Calculated properties

## amorphous form of InGaZnO4, Zn atom (with a share of the trapped electrons; neighbours O at 1.94, 1.96 and 2.09 Å; nearest metal In at 2.66 Å; 1.96 Å from the defect) at an O vacancy (charge 0; the missing O was bonded to 1 In, 2 Ga and 1 Zn; nearest metals In at 1.6 Å, Zn at 2.0 Å, Ga at 2.3 Å, Ga at 2.5 Å and Ga at 2.8 Å)
HSE06 ΔSCF on r²SCAN geometries results
remark: not checked against measurements; a learned potential made the glass
Zn 2p core-level shift (CLS) from the mean Zn binding energy in the pristine film: -0.33 eV